First-principles data

barium titanate (BaTiO$_3$) (space group Amm2), strontium dopant on a barium site (Sr$_{Ba}$), on 1 of 6 sublattice sites / PBEsol / lattice parameter along the a axis: 3.951 Å / b: 5.651 Å / c-axis lattice parameter: 5.672 Å / average distance from the dopant site to its 12 nearest neighbors: 2.793 Å / volumetric strain based on volume per atom: -1.409 %